Calculated properties

Crystal; Symmetry; Functional; Result
Cu3Ag; P-1; DFT-r2SCAN; "imaginary dielectric function ε2 (interband only) at 3 eV 6.0; imaginary dielectric function ε2 (interband only) at 5 eV 5.1"
LiRuGa2; Fm-3m; DFT-r2SCAN; "imaginary dielectric function ε2 (interband only) at 3 eV 8.7; imaginary dielectric function ε2 (interband only) at 5 eV 4.3"
La3PdAg3; Imm2; DFT-r2SCAN; "imaginary dielectric function ε2 (interband only) at 0.5 eV 68; imaginary dielectric function ε2 (interband only) at 0.75 eV 49; imaginary dielectric function ε2 (interband only) at 1 eV 37; imaginary dielectric function ε2 (interband only) at 1.25 eV 27; imaginary dielectric function ε2 (interband only) at 1.5 eV 18; imaginary dielectric function ε2 (interband only) at 2 eV 10"
Rh6AuZn5; Immm; DFT-r2SCAN; "imaginary dielectric function ε2 (interband only) at 3 eV 12; imaginary dielectric function ε2 (interband only) at 5 eV 6.1"
Pd5Bi4; I4/m; DFT-r2SCAN; "imaginary dielectric function ε2 (interband only) at 0.5 eV 106; imaginary dielectric function ε2 (interband only) at 0.75 eV 64; imaginary dielectric function ε2 (interband only) at 1 eV 48; imaginary dielectric function ε2 (interband only) at 1.25 eV 42; imaginary dielectric function ε2 (interband only) at 1.5 eV 27; imaginary dielectric function ε2 (interband only) at 2 eV 18"
TaNi2B2; I4/mmm; DFT-r2SCAN; "imaginary dielectric function ε2 (interband only) at 0.5 eV 73; imaginary dielectric function ε2 (interband only) at 0.75 eV 40; imaginary dielectric function ε2 (interband only) at 1 eV 28; imaginary dielectric function ε2 (interband only) at 1.25 eV 21; imaginary dielectric function ε2 (interband only) at 1.5 eV 18; imaginary dielectric function ε2 (interband only) at 2 eV 19"
Y2AgBi4; P-4m2; r²SCAN+rVV10; "imaginary dielectric function ε2 (interband only) at 3 eV 15; imaginary dielectric function ε2 (interband only) at 5 eV 6.1"
TiV2C2; R-3m; DFT-r2SCAN; "imaginary dielectric function ε2 (interband only) at 0.5 eV 56; imaginary dielectric function ε2 (interband only) at 0.75 eV 49; imaginary dielectric function ε2 (interband only) at 1 eV 38; imaginary dielectric function ε2 (interband only) at 1.25 eV 33; imaginary dielectric function ε2 (interband only) at 1.5 eV 32; imaginary dielectric function ε2 (interband only) at 2 eV 21"
SrYMg6; Amm2; DFT-r2SCAN; "imaginary dielectric function ε2 (interband only) at 0.5 eV 93; imaginary dielectric function ε2 (interband only) at 0.75 eV 51; imaginary dielectric function ε2 (interband only) at 1 eV 33; imaginary dielectric function ε2 (interband only) at 1.25 eV 27; imaginary dielectric function ε2 (interband only) at 1.5 eV 21; imaginary dielectric function ε2 (interband only) at 2 eV 11"
LaSi5; C2/m; DFT-r2SCAN; "imaginary dielectric function ε2 (interband only) at 3 eV 20; imaginary dielectric function ε2 (interband only) at 5 eV 11"
RhInGa; P-62m; DFT-r2SCAN; "imaginary dielectric function ε2 (interband only) at 0.5 eV 74; imaginary dielectric function ε2 (interband only) at 0.75 eV 48; imaginary dielectric function ε2 (interband only) at 1 eV 43; imaginary dielectric function ε2 (interband only) at 1.25 eV 36; imaginary dielectric function ε2 (interband only) at 1.5 eV 32; imaginary dielectric function ε2 (interband only) at 2 eV 17"
SrMg2Sn2; P21/m; DFT-r2SCAN; "imaginary dielectric function ε2 (interband only) at 0.5 eV 12; imaginary dielectric function ε2 (interband only) at 0.75 eV 25; imaginary dielectric function ε2 (interband only) at 1 eV 17; imaginary dielectric function ε2 (interband only) at 1.25 eV 17; imaginary dielectric function ε2 (interband only) at 1.5 eV 15; imaginary dielectric function ε2 (interband only) at 2 eV 19"
Hf2Rh3; C2/m; DFT-r2SCAN; "imaginary dielectric function ε2 (interband only) at 0.5 eV 58; imaginary dielectric function ε2 (interband only) at 0.75 eV 43; imaginary dielectric function ε2 (interband only) at 1 eV 40; imaginary dielectric function ε2 (interband only) at 1.25 eV 35; imaginary dielectric function ε2 (interband only) at 1.5 eV 27; imaginary dielectric function ε2 (interband only) at 2 eV 22"
SrIr2Al3; Cmcm; DFT-r2SCAN; "imaginary dielectric function ε2 (interband only) at 3 eV 6.5; imaginary dielectric function ε2 (interband only) at 5 eV 8.5"
CaNiIn2; Cmcm; DFT-r2SCAN; "imaginary dielectric function ε2 (interband only) at 0.5 eV 42; imaginary dielectric function ε2 (interband only) at 0.75 eV 32; imaginary dielectric function ε2 (interband only) at 1 eV 28; imaginary dielectric function ε2 (interband only) at 1.25 eV 19; imaginary dielectric function ε2 (interband only) at 1.5 eV 17; imaginary dielectric function ε2 (interband only) at 2 eV 18"
Pd2AgAl8; C2/m; DFT-r2SCAN; "imaginary dielectric function ε2 (interband only) at 3 eV 21; imaginary dielectric function ε2 (interband only) at 5 eV 4.8"
Y2Ni3Cu4; Fmmm; DFT-r2SCAN; "imaginary dielectric function ε2 (interband only) at 0.5 eV 70; imaginary dielectric function ε2 (interband only) at 0.75 eV 61; imaginary dielectric function ε2 (interband only) at 1 eV 48; imaginary dielectric function ε2 (interband only) at 1.25 eV 37; imaginary dielectric function ε2 (interband only) at 1.5 eV 28; imaginary dielectric function ε2 (interband only) at 2 eV 14"
YIrGa2; Cmcm; DFT-r2SCAN; "imaginary dielectric function ε2 (interband only) at 3 eV 14; imaginary dielectric function ε2 (interband only) at 5 eV 9.8"
PtAg4Au; P4/mmm; DFT-r2SCAN; "imaginary dielectric function ε2 (interband only) at 0.5 eV 51; imaginary dielectric function ε2 (interband only) at 0.75 eV 33; imaginary dielectric function ε2 (interband only) at 1 eV 20; imaginary dielectric function ε2 (interband only) at 1.25 eV 13; imaginary dielectric function ε2 (interband only) at 1.5 eV 11; imaginary dielectric function ε2 (interband only) at 2 eV 8.4"
LaIrAsO; P4/nmm; DFT-r2SCAN; "imaginary dielectric function ε2 (interband only) at 3 eV 7.3; imaginary dielectric function ε2 (interband only) at 5 eV 6.3"
Ti3Au4Al; I4/mmm; DFT-r2SCAN; "imaginary dielectric function ε2 (interband only) at 3 eV 11; imaginary dielectric function ε2 (interband only) at 5 eV 11"
Ir2CoSi; Cmcm; DFT-r2SCAN; "imaginary dielectric function ε2 (interband only) at 3 eV 17; imaginary dielectric function ε2 (interband only) at 5 eV 9.0"
LaYIr4Si4; P4/mmm; DFT-r2SCAN; "imaginary dielectric function ε2 (interband only) at 3 eV 12; imaginary dielectric function ε2 (interband only) at 5 eV 10"
NbCo; Pnma; DFT-r2SCAN; "imaginary dielectric function ε2 (interband only) at 3 eV 25; imaginary dielectric function ε2 (interband only) at 5 eV 13"
Sr2MgAg3Sn4; P-4m2; DFT-r2SCAN; "imaginary dielectric function ε2 (interband only) at 0.5 eV 53; imaginary dielectric function ε2 (interband only) at 0.75 eV 28; imaginary dielectric function ε2 (interband only) at 1 eV 23; imaginary dielectric function ε2 (interband only) at 1.25 eV 16; imaginary dielectric function ε2 (interband only) at 1.5 eV 11; imaginary dielectric function ε2 (interband only) at 2 eV 10"
ScZr2Ru4Al; R-3m; DFT-r2SCAN; "imaginary dielectric function ε2 (interband only) at 0.5 eV 78; imaginary dielectric function ε2 (interband only) at 0.75 eV 51; imaginary dielectric function ε2 (interband only) at 1 eV 31; imaginary dielectric function ε2 (interband only) at 1.25 eV 21; imaginary dielectric function ε2 (interband only) at 1.5 eV 14; imaginary dielectric function ε2 (interband only) at 2 eV 15"
C14 Laves phase ThMn2; P63/mmc; DFT-r2SCAN; "imaginary dielectric function ε2 (interband only) at 3 eV 13; imaginary dielectric function ε2 (interband only) at 5 eV 7.6"
Pd5Pt2Al; Pbam; DFT-r2SCAN; "imaginary dielectric function ε2 (interband only) at 0.5 eV 126; imaginary dielectric function ε2 (interband only) at 0.75 eV 87; imaginary dielectric function ε2 (interband only) at 1 eV 59; imaginary dielectric function ε2 (interband only) at 1.25 eV 41; imaginary dielectric function ε2 (interband only) at 1.5 eV 30; imaginary dielectric function ε2 (interband only) at 2 eV 20"
PtAu4Zn5; P4/mmm; DFT-r2SCAN; "imaginary dielectric function ε2 (interband only) at 0.5 eV 77; imaginary dielectric function ε2 (interband only) at 0.75 eV 29; imaginary dielectric function ε2 (interband only) at 1 eV 18; imaginary dielectric function ε2 (interband only) at 1.25 eV 11; imaginary dielectric function ε2 (interband only) at 1.5 eV 6.5; imaginary dielectric function ε2 (interband only) at 2 eV 6.0"
BaIr2Al5; Immm; DFT-r2SCAN; "imaginary dielectric function ε2 (interband only) at 3 eV 7.6; imaginary dielectric function ε2 (interband only) at 5 eV 7.0"
Zr2Ru12P7; P-6; DFT-r2SCAN; "imaginary dielectric function ε2 (interband only) at 3 eV 20; imaginary dielectric function ε2 (interband only) at 5 eV 13"
ordered Hf0.5Zr0.5Ga; I41md; DFT-r2SCAN; "imaginary dielectric function ε2 (interband only) at 0.5 eV 50; imaginary dielectric function ε2 (interband only) at 0.75 eV 27; imaginary dielectric function ε2 (interband only) at 1 eV 30; imaginary dielectric function ε2 (interband only) at 1.25 eV 26; imaginary dielectric function ε2 (interband only) at 1.5 eV 25; imaginary dielectric function ε2 (interband only) at 2 eV 13"